According to r²SCAN+rVV10, C10H18N2O6Zn2 [P21/c, monoclinic] has an elastic constant (C11) of 67.4 GPa, an elastic constant (C12) of 19.6 GPa, an elastic constant (C13) of 20.4 GPa, an elastic constant (C22) of 49.6 GPa, an elastic constant (C23) of 13.9 GPa and an elastic constant (C33) of 40.6 GPa. At the r2SCAN meta-GGA level, Ba2CrNpS6 [C2/m, monoclinic] shows a volume of 24 Å³/atom. According to r2SCAN meta-GGA, Sr4ScTi3O12 [Im-3m, cubic] has a volume of 12 Å³/atom. According to r²SCAN + SOC, C5H8NO8PSr2 [P-1] has a r2SCAN gap with the coupling of 4.68 eV. According to r2SCAN meta-GGA, MnNi5Ga2 [I4/mmm, tetragonal] has an elastic constant (C11) of 269 GPa, an elastic constant (C12) of 105 GPa, an elastic constant (C13) of 160 GPa, an elastic constant (C33) of 210 GPa, an elastic constant (C44) of 126 GPa and an elastic constant (C66) of 81.4 GPa. According to r2SCAN meta-GGA, NbNi6Ge [P-6m2] has a nearest neighbours (Ni–Ni) of 2.45 Å, a nearest neighbours (Nb–Ni) of 2.53 Å and a nearest neighbours (Ni–Ge) of 2.53 Å. At the r²SCAN+rVV10 level, SrSbSe2F [P4/nmm, tetragonal] shows a wavelength (dip in reflectance) of 690 nm and a reflectance (dip in reflectance) of 44 %. According to r²SCAN+U, Sr2Ni(SeO3)3 [P-1, triclinic] has a gap slope with pressure of -11.2 meV/GPa, a theoretical gap slope with log volume of 0.54 eV, a theoretical least direct gap slope with log volume of 0.40 eV, a log moment slope with log volume of -0.01 and a hydrostatic bulk modulus of 48.3 GPa. At the r2SCAN meta-GGA level, Ca3Ni2Si3 [Cmcm, orthorhombic] shows a field gradient Vzz (Ni) of 0.62 ×10²¹ V/m², a field gradient's asymmetry (Ni) of 0.17, a quadrupole coupling size (Ni) of 2.42 MHz and a highest NQR line (Ni) of 1.21 MHz. According to r2SCAN meta-GGA, Ta2Nb3Mo2 [C2/m, monoclinic] (remark: metallic, and in good metals electrons carry most of the heat) has a bulk over shear modulus of 3.48, a longitudinal sound speed of 5.00 km/s, a transverse sound speed of 2.28 km/s, a mean sound speed of 2.57 km/s, a Debye temperature of 296 K and a minimum lattice thermal conductivity of 0.80 W/(m K). According to r2SCAN meta-GGA, CrTiN2 [R-3m, rhombohedral] has a theoretical band gap of 0.0 eV. According to r2SCAN meta-GGA, Sc3Zr13 [Amm2, orthorhombic] has a plasma frequency of 2.70 eV, a rms Fermi velocity of 3.02 ×10⁵ m/s, a resistivity times mean free path of 22.7 ×10⁻¹⁶ Ω m², a lowest plasma frequency of 2.42 eV, a highest plasma frequency of 2.98 eV and a resistivity times mean free path along best axis of 19.3 ×10⁻¹⁶ Ω m². According to r2SCAN meta-GGA, K3PdHS2O6Cl2 [Cmc21] has a mean Bader basin volume (K) of 20.7 Å³, a mean Bader basin volume (Pd) of 21.4 Å³, a mean Bader basin volume (H) of 1.1 Å³, a mean Bader basin volume (S) of 6.9 Å³, a mean Bader basin volume (Cl) of 34.0 Å³ and a mean Bader basin volume (O) of 17.7 Å³. At the r²SCAN+U shifted to the HSE06 gap level, NiTeO3 [Pnma] shows a refractive index at long wavelengths of 2.24, an electronic permittivity of 5.04, a refractive index at 589 nm of 2.32, a birefringence at long wavelengths of 0.125, a birefringence at 589 nm of 0.134 and a Abbe number of 23. At the r2SCAN meta-GGA level, Cs2AsOF5 [I4mm, tetragonal] shows a r2SCAN gap without the coupling of 4.21 eV. According to r²SCAN+rVV10, Mg5InBi4 [C2/m, monoclinic] has a reflectance (450 nm) of 54 %, a reflectance (550 nm) of 54 %, a reflectance (633 nm) of 53 % and a reflectance (650 nm) of 52 %. According to r2SCAN meta-GGA, Nb3MnFe8 [R3m, rhombohedral] has a states at the Fermi level per eV per atom of its element (Nb 4d) of 1.26, a states at the Fermi level per eV per atom of its element (Mn 3d) of 0.17 and a states at the Fermi level per eV per atom of its element (Fe 3d) of 0.49. At the r2SCAN meta-GGA level, Sr2Cu4GaGe3 [P-4m2, tetragonal] shows a resistivity times mean free path along worst axis of 17.9 ×10⁻¹⁶ Ω m². According to r²SCAN+rVV10, Ce2H2BrCl3 [P3m1] has a net moment of 0.2 μB/atom. According to r2SCAN meta-GGA, Ni6ZnAl [P4/mmm] has a width of hyperbolic range of 0.00 eV and a mean interband ε2 from 800 to 2500 nm of 49. At the r2SCAN meta-GGA level, Ca3LaSi8 [P-4m2, tetragonal] shows a colour CIELAB (L*) of 75, a colour CIELAB (a*) of 3, a colour CIELAB (b*) of 4 and a colour CIELAB (C*) of 5. At the r2SCAN meta-GGA level, Co4AlS8 [F-43m, cubic] shows a log moment slope with log volume of 0.13 and a hydrostatic bulk modulus of 85.8 GPa. According to r²SCAN+rVV10, Y7C2NI12 [P-1] has a theoretical band gap of 1.2 eV. At the r2SCAN meta-GGA level, AgBiF5 [C2/c] shows an electrons per atom (filled shells, Ag 4d) of 9.4, a band centre from the valence band top (filled shells, Ag 4d) of -2.38 eV, an electrons per atom (filled shells, Bi 6s) of 1.8, a band centre from the valence band top (filled shells, Bi 6s) of -7.84 eV, an electrons per atom (filled shells, Bi 6p) of 0.9 and a band centre from the valence band top (filled shells, Bi 6p) of -4.93 eV.